[r²SCAN+rVV10] amorphous SiOCN with 11% H (modelled as Si40O40N18C10H14), over 5 cells of 122 atoms (remark: the glass is a bond-switching model): calculated median gap at Γ with tail states = 4.68 eV
[PBE0-D3(BJ) on r²SCAN+rVV10 geometries] porous organosilicate glass (SiCOH) with two methyl groups to three Si (modelled as Si27C18O45H54), over 5 cells of 144 atoms (remark: the glass is a bond-switching model): calculated median gap at Γ with tail states = 7.77 eV
[rev-vdW-DF2 on r²SCAN+rVV10 geometries] Si30B8O72 model of borosilicate glass with four B for every 15 Si, 5 cells, 110 atoms per cell (remark: the glass is a bond-switching model): calculated median gap at Γ with tail states = 5.44 eV
[PBE0-D3(BJ) on r²SCAN+rVV10 geometries] organosilicate glass (SiCOH) with one methyl group to each Si (modelled as Si22C22O33H66), over 5 cells of 143 atoms (remark: the glass is a bond-switching model): calculated median gap at Γ with tail states = 7.60 eV
[rev-vdW-DF2 on r²SCAN+rVV10 geometries] Nb2O5 in the amorphous state, 5 cells, 105 atoms per cell (remark: a learned potential made the glass): calculated median gap at Γ with tail states = 2.82 eV
[PBE0-D3(BJ) on r²SCAN+rVV10 geometries] amorphous SiBCN with 8 at.% H (Si28B24N54C8H10 model), 5 cells, 124 atoms per cell (remark: the glass is a bond-switching model; the gap may be that of defects): calculated median gap at Γ with tail states = 4.09 eV
[PBE0-D3(BJ) on r²SCAN+rVV10 geometries] normal-density SiO2 continuous random network generated by bond switching, 5 cells, 108 atoms per cell (remark: the glass is a bond-switching model): calculated median gap at Γ with tail states = 8.31 eV